Calculations on Ag2BiGeTe4 [I-42m] with r2SCAN+rVV10 yield an electrons per atom (filled shells, Ag 4d) of 9.9, a band centre from the Fermi level (filled shells, Ag 4d) of -4.37 eV, an electrons per atom (filled shells, Bi 6s) of 2.0, a band centre from the Fermi level (filled shells, Bi 6s) of -11.24 eV, an electrons per atom (filled shells, Bi 6p) of 2.7 and a band centre from the Fermi level (filled shells, Bi 6p) of -3.23 eV. With r²SCAN, we obtain for C14 Tc$_{2}$Lu an electrons per atom (filled shells, Lu 5d) of 2.2, a band centre from the Fermi level (filled shells, Lu 5d) of -2.18 eV, an electrons per atom (filled shells, Lu 4f) of 14, a band centre from the Fermi level (filled shells, Lu 4f) of -4.19 eV, an electrons per atom (filled shells, Tc 4d) of 6.1 and a band centre from the Fermi level (filled shells, Tc 4d) of -2.53 eV. Calculations on Pt$_{2}$YBaP$_{2}$ [P$\bar{3}$m1] with r²SCAN yield an electrons per atom (filled shells, P 3p) of 4.0 and a band centre from the Fermi level (filled shells, P 3p) of -3.59 eV. With r²SCAN, we obtain for Hf4ZnSnN2 [P-6m2, no. 187] an electrons per atom (filled shells, Sn 5p) of 2.7, a band centre from the Fermi level (filled shells, Sn 5p) of -3.94 eV, an electrons per atom (filled shells, N 2p) of 4.0 and a band centre from the Fermi level (filled shells, N 2p) of -5.96 eV. With r²SCAN, we obtain for Ni3CuGa2 [P4/mmm] an electrons per atom (filled shells, Ni 3d) of 8.9, a band centre from the Fermi level (filled shells, Ni 3d) of -2.07 eV, an electrons per atom (filled shells, Cu 3d) of 9.7, a band centre from the Fermi level (filled shells, Cu 3d) of -3.02 eV, an electrons per atom (filled shells, Ga 4s) of 1.1 and a band centre from the Fermi level (filled shells, Ga 4s) of -7.82 eV. Calculations on ReNb [Pm$\bar{3}$m] with r²SCAN yield an electrons per atom (filled shells, Nb 4d) of 4.1, a band centre from the Fermi level (filled shells, Nb 4d) of -3.12 eV, an electrons per atom (filled shells, Re 5d) of 5.9 and a band centre from the Fermi level (filled shells, Re 5d) of -2.87 eV. With r2SCAN+rVV10, we obtain for C20H10N4O4 [Cmce] an electrons per atom (filled shells, C 2p) of 2.5, a band centre from the valence band top (filled shells, C 2p) of -5.38 eV, an electrons per atom (filled shells, H 1s) of 0.7, a band centre from the valence band top (filled shells, H 1s) of -5.88 eV, an electrons per atom (filled shells, O 2p) of 4.6 and a band centre from the valence band top (filled shells, O 2p) of -4.04 eV. With r2SCAN+rVV10, we obtain for TiBi$_{2}$Tl$_{3}$Te$_{6}$ [C2/m] an electrons per atom (filled shells, Tl 6s) of 1.9, a band centre from the valence band top (filled shells, Tl 6s) of -5.65 eV, an electrons per atom (filled shells, Tl 6p) of 1.1, an electrons per atom (filled shells, Bi 6s) of 2.0, a band centre from the valence band top (filled shells, Bi 6s) of -11.44 eV and an electrons per atom (filled shells, Bi 6p) of 2.6. With r²SCAN, we obtain for BaBO2(OH) [P21/c] an electrons per atom (filled shells, O 2p) of 5.1 and a band centre from the valence band top (filled shells, O 2p) of -2.52 eV. With r2SCAN+rVV10, we obtain for ZnAcRbTe$_{3}$ [P2$_{1}$/m] an electrons per atom (filled shells, Rb 4p) of 6.0, a band centre from the valence band top (filled shells, Rb 4p) of -10.78 eV, an electrons per atom (filled shells, Zn 3d) of 10, a band centre from the valence band top (filled shells, Zn 3d) of -6.74 eV, an electrons per atom (filled shells, Ac 6d) of 1.9 and an electrons per atom (filled shells, Ac 5f) of 0.5. Calculations on InAl7N8 [Cm] with r²SCAN yield an electrons per atom (filled shells, In 5s) of 0.7, a band centre from the valence band top (filled shells, In 5s) of -5.75 eV, an electrons per atom (filled shells, In 5p) of 0.9, a band centre from the valence band top (filled shells, In 5p) of -2.49 eV, an electrons per atom (filled shells, Al 3p) of 0.8 and a band centre from the valence band top (filled shells, Al 3p) of -3.03 eV. Calculations on AgMg$_{3}$C$_{4}$O$_{12}$ [C2] with r²SCAN yield an electrons per atom (filled shells, Ag 4d) of 9.5, a band centre from the valence band top (filled shells, Ag 4d) of -2.28 eV, an electrons per atom (filled shells, C 2p) of 1.4, a band centre from the valence band top (filled shells, C 2p) of -6.27 eV, an electrons per atom (filled shells, O 2p) of 4.9 and a band centre from the valence band top (filled shells, O 2p) of -3.44 eV. With r2SCAN+rVV10, we obtain for C$_{16}$H$_{15}$Cl$_{2}$NO$_{2}$S [P$\bar{1}$] an electrons per atom (filled shells, N 2p) of 3.6, a band centre from the valence band top (filled shells, N 2p) of -4.84 eV, an electrons per atom (filled shells, S 3p) of 1.6, a band centre from the valence band top (filled shells, S 3p) of -7.22 eV, an electrons per atom (filled shells, Cl 3p) of 5.0 and a band centre from the valence band top (filled shells, Cl 3p) of -2.98 eV. Calculations on Sn$_{2}$KCsSb$_{2}$ [P3m1] with r2SCAN+rVV10 yield an electrons per atom (filled shells, Sn 5p) of 2.6, a band centre from the valence band top (filled shells, Sn 5p) of -2.60 eV, an electrons per atom (filled shells, Sb 5s) of 1.7, a band centre from the valence band top (filled shells, Sb 5s) of -9.26 eV, an electrons per atom (filled shells, Sb 5p) of 3.7 and a band centre from the valence band top (filled shells, Sb 5p) of -2.53 eV. Calculations on MnOF [Imma] with r2SCAN+U yield an electrons per atom (filled shells, Mn 3d) of 4.9, a band centre from the valence band top (filled shells, Mn 3d) of -2.93 eV, an electrons per atom (filled shells, O 2p) of 5.0, a band centre from the valence band top (filled shells, O 2p) of -2.65 eV, an electrons per atom (filled shells, F 2p) of 5.7 and a band centre from the valence band top (filled shells, F 2p) of -3.99 eV. With r²SCAN, we obtain for Ga$_{2}$InAg$_{9}$ [P4/mmm] an electrons per atom (filled shells, Ag 4d) of 9.8, a band centre from the Fermi level (filled shells, Ag 4d) of -5.12 eV, an electrons per atom (filled shells, In 5s) of 1.4, a band centre from the Fermi level (filled shells, In 5s) of -6.02 eV, an electrons per atom (filled shells, In 5p) of 2.5 and a band centre from the Fermi level (filled shells, In 5p) of -3.42 eV.